formula & case & functional & remark & shortest nonbonded distance from adsorbate F to surface Ti [Å] & largest change in Xe-F bond length on adsorption [Å] \\
\hline
XeF$_{2}$ on fluorinated r-TiO$_{2}$(110) with terminal and bridging F densities of 5.2 and 5.2 nm⁻² & molecularly adsorbed at 0.87 per nm² & r²SCAN+rVV10 & the surface is metastable, as it has a lower form & 3.41 & 0.015 \\